Task: estimate the r²SCAN+rVV10 result for the band of the symmetric Si-C stretch of CH3 bonded to Si (mixed with the symmetric Si-O stretch of O bonded to two Si; one mode per cell) at the reacting site before the step O-SiMe3* + AlMe3 → O-AlMe2* + SiMe4 (earlier: SiMe3(NMe2) binds at O-H and loses NMe2 as HNMe2) on hydroxylated (101) face of α-cristobalite SiO2 with 4.9 OH nm⁻² present as single silanols (cell area 1.6 nm²).
Answer: average length of the stretching bonds 1.860 Å and Cartesian interatomic force constant along the bond 15.3 eV/Å²

Task: estimate the r2SCAN result for monoclinic (P21/c) Hf0.5Zr0.5O2 with Gd on 12.5% of the cation sites, Si on 6.25% of the cation sites and compensating vacancies on 3.12% of the O sites (stress-free, one quasi-random Hf13Zr13Gd4Si2O62 cell).
Answer: mean static relative permittivity at constant strain 18.2, lowest principal static κ at fixed strain 16.1, ε_2^S (static, ε_1^S ≤ ε_2^S ≤ ε_3^S, principal values) 18.7 and largest principal low-frequency dielectric constant, clamped (fixed strain) 19.8

Q: What does r2SCAN give for Ti migration in bulk fcc Ir (remark: this method missed its lab check)?
A: The E_m of the substitutional Ti–Ir vacancy pair is 2.86 eV.

Q: What does harmonic transition-state theory on r²SCAN+rVV10//rev-vdW-DF2 give for the reaction SiF4* → SiF3* + F* on Si-terminated MnP-type RhSi(011) (axes b < a < c) precovered with 15.2 Si per nm² (surface cell area 1.58 nm²) (remark: the same calculation in rev-vdW-DF2 missed its lab check on clean surfaces' barriers)?
A: The log10 k_f(200 °C) in s⁻¹ is 3.1, the log10 k_f(300 °C) in s⁻¹ is 4.7, the log10 k_f(400 °C) in s⁻¹ is 5.7, the base-10 logarithm of the per-site reverse rate constant in s⁻¹ at 300 °C and unit coverages is -1.5 and the log10 of the reactive sticking coefficient at 300 °C is -7.9.

Q: What does optB88-vdW//rev-vdW-DF2 give for N2H4* decomposition to NH2NH* + H* over Rh(211) in the presence of coadsorbed ethylcyclopentadienyl (EtCp) at 1.7 nm⁻² (surface cell area 1.78 nm²) (remark: not checked against measurements)?
A: The ΔE_r (each adsorbed species calculated separately) is -0.36 eV.

Task: estimate the r2SCAN result for an O atom (bonded to 3 In; 2.21 Å from the defect) at an O vacancy holding one H (charge +1; as H on metal; the missing O was bonded to 3 In; nearest metals In at 2.1 Å, In at 2.2 Å, In at 2.3 Å, In at 3.1 Å and In at 3.2 Å) in In2O3 in the amorphous phase (remark: such values missed their lab check; a learned potential made the glass).
Answer: ¹⁷O quadrupole coupling constant (C_Q) 4.84 MHz and quadrupolar asymmetry parameter η_Q 0.82

Q: What does ωB97M-V/C-PCM//B3LYP-D4 give for the aqueous cleavage of the Ge-O bond of Ge(OH)3-OSiH3 (a cluster model of SiGe's oxide) by HF (4 further explicit waters, etchant at 1 mol/L, associative path) (remark: this method missed its lab check)?
A: The Gibbs free energy barrier at 25 °C (largest rise from the reactants or any preceding minimum) is 38.0 kJ mol⁻¹ and the log₁₀(k_TST/s⁻¹) per bond (25 °C, [etchant] = 1 M) is 6.1.

Task: estimate the r²SCAN+rVV10 result for the reaction NH3(g) → NH2* + H* (dissociative adsorption; NH2 goes to the Ge atom and H to the Sn atom) at the two atoms of one dimer (bare Ge and bare Sn) on 2×1-reconstructed Ge(001), otherwise H-terminated (2.56 nm² surface cell).
Answer: d(N–Ge) at the TS (bond formed) 1.95 Å, d(H–Sn) at the TS (bond formed) 1.91 Å, R(N-H) in the transition-state geometry, bond broken 1.64 Å and lower bound on the magnitude of the imaginary frequency at the transition state 1100 cm^-1

Task: estimate the ωB97M-V//ωB97X-D3(BJ) result for the gas-phase reaction Si(CH3)3(NHSi(CH3)3) + SiCl(OSiH3)3 → SiCl(CH3)3 + Si(CH3)3(NHSi(OSiH3)3) (second reactant: a molecular model of a chloride; surface modeled: silica) (remark: not checked against measurements).
Answer: Gibbs free energy of reaction at 100 °C and 1 bar -26.6 kJ mol⁻¹, Gibbs free energy of reaction at 200 °C and 1 bar -25.2 kJ mol⁻¹, Gibbs free energy of reaction at 300 °C and 1 bar -23.9 kJ mol⁻¹ and Gibbs free energy of reaction at 400 °C and 1 bar -22.6 kJ mol⁻¹

Task: estimate the r²SCAN ΔSCF on r²SCAN+rVV10 geometries result for a Si atom (in C2H8NSi; bonded to 2 H and N, and to N of the surface) of reacted SiH3(NMe2) (split into C2H8NSi (on Al and N) and H (on Al)) on clean AlN(10-10) slab (surface concentration Γ = 1.08 nm⁻²) (remark: its lab check passed, but had no case like this; other products may be lower).
Answer: Si 2p3/2 core ionization energy (relative to the vacuum level of the surface with no adsorbate, calibrated using one experimental peak) 106.37 eV

Q: What does rev-vdW-DF2 give for an ordered monolayer of the thiol C6H5F9S (R-SH → RS* + ½ H2, R = 1H,1H,2H,2H-perfluorohexyl) on clean Al(111) (coverage 3.63 molecules nm⁻², 1 per surface cell) (remark: this kind of calculation missed its lab check; such changes were mostly too negative; a thicker slab binds a little more weakly)?
A: The overlayer-induced change in work function ΔW is 0.81 eV.

Task: estimate the LAK on r²SCAN geometries result for GaN (space group P63mc) with 1.39% Zr occupancy of the Ga sites (6.1×10²⁰ Zr atoms per cm³) (neutral dopants in a periodic supercell, undoped r2SCAN lattice parameters, without SOC) (remark: not checked against measurements).
Answer: shift caused by doping in the lowest of the levels split from the top of the valence band -0.372 eV, lowest-sublevel spectral weight of the split valence band edge E_v 8 %, shift of the second-lowest VBM sublevel (doped − undoped) -0.015 eV and spectral weight of the second-lowest sublevel of the split valence band edge 89 %